Calculated properties

We ran ωB97M-V//ωB97X-D3(BJ) on the protolytic elimination of HCl from MoO2Cl2 + HCOOH to form MoO2(HCOO)Cl in the gas phase and found that its Eckart tunneling factor at the highest transition state (100 °C) is 1, its Eckart tunneling factor at the highest transition state (200 °C) is 1, its Eckart tunneling factor at the highest transition state (300 °C) is 1 and its Eckart tunneling factor at the highest transition state (400 °C) is 1.